When the reaction Cl* + H* → HCl(g) (recombinative desorption) at neighbouring atoms of two dimers in one row (Si-Cl and Si-H) on otherwise H-covered Si(001)-2×1, strained by −3.0% in its plane (2.22 nm² cell) is calculated with transition-state theory on HSE06-D3(BJ)//r2SCAN+rVV10 with a CCSD(T) cluster correction (remark: r2SCAN+rVV10 missed its lab check on barriers; a state with two lone dangling bonds may have a lower, spin-polarized form; the products lie above the transition state; the saddle may be that of another motion), the log10 of the rate constant of crossing the barrier in s⁻¹ (400 °C) is -9.0, the log10 of the rate constant of crossing the barrier in s⁻¹ (600 °C) is -3.5, the log10 of the rate constant of crossing the barrier in s⁻¹ (800 °C) is -0.2 and the log10 of the rate constant of crossing the barrier in s⁻¹ (1000 °C) is 2.2.

When the reaction AsH3(g) → AsH2* + H* (dissociative adsorption; AsH2 goes to the Ge atom and H to the Si atom) at the two atoms of one dimer (bare Si and bare Ge) on clean Si0.5Ge0.5(001)-2×1, strained to the lattice of Si (−2.0%) (2.36 nm² cell) is calculated with transition-state theory on RPBE//r2SCAN+rVV10 (remark: r2SCAN+rVV10 missed its lab check on barriers; a higher saddle may lie on the way; one random arrangement of the alloy; the adsorbed state is at another site), the log10 of the rate constant of crossing the barrier in s⁻¹ (from the adsorbed state, 400 °C) is 5.8, the log10 of the rate constant of crossing the barrier in s⁻¹ (from the adsorbed state, 600 °C) is 7.6, the log10 of the rate constant of crossing the barrier in s⁻¹ (from the adsorbed state, 800 °C) is 8.6 and the log10 of the rate constant of crossing the barrier in s⁻¹ (from the adsorbed state, 1000 °C) is 9.4.